Computed values

crystal; space group; system; method; remark; result
MoNbW5; Cm, No. 8; -; DFT-r2SCAN; -; density of states within about 0.2 eV of the Fermi level 0.376 states/eV per atom
BiCsHIn; P3m1, No. 156; -2% isotropic strain within the (0001) plane; DFT-PBEsol; -; volume 31.5 Å³/atom
Ga2Y3Zn; I4/mmm, No. 139; +3% isotropic strain within the (001) plane; DFT-PBEsol; -; calculated band gap 0.00 eV
ScP; P-6m2; +3% uniaxial strain along [11-20]; DFT-PBEsol; -; "density of states within about 0.2 eV of the Fermi level 0.208 states/eV per atom; mean Fermi velocity 3.912 10⁵ m/s; energy relative to the unstrained cell 6.255 meV/atom; uniaxial stress, positive in tension 3.502 GPa"
Pb4SnSe2Te3; R3m; -; DFT-PBEsol; -; formation energy -0.42 eV/atom
CuFe2Zr2; C2/c, No. 15; -; r2SCAN+rVV10; doubtful: it includes the strain energy of another functional's geometry; formation energy 0.14 eV/atom
GeRe3; Pm-3n, No. 223; -; vdW-DF; -; density of states within about 0.2 eV of the Fermi level 1.041 states/eV per atom
ordered Mg0.2Zn0.8S0.2Se0.8; R3m, No. 160; -1.5% isotropic strain within the (10-10) plane; GW (G0W0@r2SCAN); -; calculated band gap 2.87 eV
Co2NiSn; P4/mmm, No. 123; -; GAM; -; "elastic constant C12 157.2 GPa; elastic constant C13 97.60 GPa; elastic constant C33 173.9 GPa; elastic constant C44 117.6 GPa; largest spin moment on one atom 1.617 μB; Poisson's ratio (Hill average) 0.327"
C11H20N2O3; P1, No. 1; external pressure of 2 GPa; HSE06+BSE; -; "binding energy of the lowest direct exciton 3.136 eV; energy of the lowest bright exciton 5.086 eV; refractive index at 589 nm with excitons 1.737"
SSnTaTe3; P3m1, No. 156; -; MS-PBEl; doubtful: it includes the strain energy of another functional's geometry; formation energy -0.21 eV/atom
ScPt6Ag; P4/mmm; -0.8% biaxial strain in the (001) plane; r2SCAN+SOC; -; volume 15.6 Å³/atom